Compound	Symmetry	System	Theory	Remark	Electron affinity [eV]	expt.
monoclinic Al3As2Ga2P3(010) slab	Cm, No. 8	7.8 Å slab	PBE	-	4.24	-
InBP2	R3m	(11-20) surface, 5.4 Å film	PBE	-	4.04	-
rock-salt potassium hydride(110) slab	-	7.9 Å slab	PBEsol	-	0.88	-
alpha-lead monoxide	P4/nmm, No. 129	free-standing 2D crystal, N = 2 layers	RPBE	-	2.02	-
In3TeSeS	-	sheet	PBE	doubtful	4.39	-
trigonal Ge2SSe2Sn(11-20) slab	P3m1, No. 156	4.0 Å slab	HSE03	-	3.67	-
monoclinic Hf2S3Se3Ti	Cm, No. 8	free-standing 2D crystal, N = 2 layers	LDA	-	5.67	-
trigonal Al2NP(11-20) slab	P3m1, No. 156	3.5 Å slab	LDA	-	3.22	-
rhombohedral CdHgS5Zn3(11-20) slab	R3m, No. 160	3.9 Å slab	PBE	-	3.67	-
GaAlAsSb	P3m1	(11-20) surface, 4.2 Å film	LDA	-	4.04	-
trigonal ordered Ga0.5Al0.5N(11-20) slab	P3m1, No. 156	7.9 Å slab	PBE	-	3.50	-
monoclinic FeRbS2(001) slab	C2/c, No. 15	7.2 Å slab	PBEsol	-	4.40	-
monoclinic LiS2Sb(001) slab	C2/c, No. 15	8.2 Å slab	PBEsol	-	4.02	-
rhombohedral Sb2Se2Te	R-3m, No. 166	free-standing 2D crystal, N = 2 layers	PBE+D3	-	4.63	-
molybdenum diselenide	-	free-standing 2D crystal	HSEsol	-	3.69	-
aluminum arsenide(110) slab	-	8.1 Å slab	HSE06	-	3.97	AlAs (zincblende, F-43m): electron affinity = 3.51 eV (298 K)
Mo3Se5Te	-	free-standing 2D crystal	HSE06@PBE	doubtful	3.59	-
orthorhombic GaIn2Sb3(010) slab	Imm2, No. 44	6.8 Å slab	HSE06	-	4.23	-
MgGeN2	P3m1	(11-20) surface, 11.2 Å film	HSE06	-	3.68	-
rhombohedral BrPSbTl(11-20) slab	R3m, No. 160	4.0 Å slab	PBEsol	-	3.63	-
trigonal Ge4SiSn(11-20) slab	P3m1, No. 156	8.3-Å-thick slab passivated with hydrogen	PBE	-	3.64	-
rock-salt LiBr	Fm-3m	(001) surface, 10.8 Å film	HSE06@PBE	-	1.34	-
chalcopyrite copper indium diselenide(110) slab	-	6.1 Å slab	PBEsol	-	4.54	CuInSe2 (chalcopyrite, I-42d): electron affinity = 4.7 eV
rhombohedral CPbSSi	R3m, No. 160	free-standing 2D crystal, 1L nanosheet	HSEsol	doubtful	3.76	-